According to MACE-MPA-0 (machine-learned potential), the Pb$_{\mathrm{Al}}$ defect in ordered Ga$_{0.75}$Al$_{0.25}$N [Pm] (1 in 4) has an energy of substitution of 5.5 eV.

According to GGA-PBEsol, the As$_{\mathrm{S}}$ defect in ordered CdS$_{0.5}$Se$_{0.5}$ [R$\bar{3}$m] (1 in 7) has an energy of substitution of 1.8 eV.

According to GGA-PBE, the Pb$_{\mathrm{Bi}}$ defect (site 2 of 2) in Bi$_{2}$VAsO$_{8}$ [C2] (1 in 4) has an energy of substitution of 1.3 eV.

At the GGA-PBE level, the Zn$_{\mathrm{Si}}$ defect in ordered NiGe$_{0.5}$Si$_{0.5}$ [P2$_{1}$/m] (1 in 8) (remark: doubtful: it includes the strain energy of another functional's geometry) shows an energy of substitution of 0.6 eV.